V_{Al} in Hf2Pd2AlSb [I-42d] was studied in r2SCAN with HSE06 band edges, where its trap level Et − Ev (0/-1) equals 0.67 eV and its trap depth Ec − Et (0/-1) equals 0.02 eV.

Within HSE, Li_{i} in β-Y(BH4)3 is found to have a trap level Et − Ev (+1/0) of 5.40 eV and a trap depth Ec − Et (+1/0) of 0.49 eV.